## Si dangling bond (backed by three N) near the interface of SiO2 on Si3N4, within non-crystalline Si3N4, 2.0 Å from interface no. 1
HISS results
remark: one site in one model; shallow levels aren't counted
stable charge with the Fermi level at the VBM of amorphous Si3N4: 1 e
stable charge with the Fermi level at the CBM of amorphous Si3N4: -1 e